First-principles data

- Pb₀.₄₈₆Ca₀.₅₁₄Te [#225], configurationally random alloy: r2SCAN+rVV10 cell volume per atom 33.2 A^3/atom
- In₀.₄₈₉Al₀.₅₁₁Sb [#216], configurationally random alloy: r2SCAN+rVV10 cell volume per atom 31.7 A^3/atom
- Pu₂TeCl₂ [#166]: r2SCAN+rVV10 cell volume per atom 29.9 A^3/atom
- CuAl0.25B0.75Se2 [I-42d], random alloy: r2SCAN meta-GGA cell volume per atom 18.0 A^3/atom
- BeTe₀.₁₀₈Se₀.₈₉₂ [#216], configurationally random alloy: r2SCAN meta-GGA cell volume per atom 17.8 A^3/atom
- Mo₀.₅Rh₀.₅O₂ [#136], configurationally random alloy: r2SCAN+U cell volume per atom 10.9 A^3/atom
- ZrSe0.75S2.25 [P21/m], random alloy: r2SCAN+rVV10 cell volume per atom 21.8 A^3/atom
- V0.25Mn0.75O2 [P42/mnm], random alloy: r2SCAN+U cell volume per atom 9.4 A^3/atom
- CuGaTe₀.₂₀₈Se₁.₇₉₂ [#122], configurationally random alloy: r2SCAN+rVV10 cell volume per atom 22.1 A^3/atom
- Ta₂ZrC₃ [#71]: r2SCAN meta-GGA cell volume per atom 11.7 A^3/atom
- ZrHTeI [#160]: r2SCAN+rVV10 cell volume per atom 23.0 A^3/atom
- Zn₀.₉₃₈Cu₀.₀₆₂O [#186], configurationally random alloy: r2SCAN meta-GGA cell volume per atom 11.8 A^3/atom
- Sc₂SiSe [#63]: r2SCAN meta-GGA cell volume per atom 19.2 A^3/atom
- BaZr₀.₇₅Bi₀.₂₅O₃ [#221], configurationally random alloy: r2SCAN meta-GGA cell volume per atom 15.3 A^3/atom
- La₃Nb₀.₅Sb₀.₅O₇ [#63], configurationally random alloy: r2SCAN meta-GGA (remark: The cell didn't keep the structure that is given, since the atoms of one kind of site moved 0.12 Å together, so its values are those of a distorted form) cell volume per atom 15.1 A^3/atom
- WLi₂Br₆ [#148]: r2SCAN+U+rVV10 cell volume per atom 25.7 A^3/atom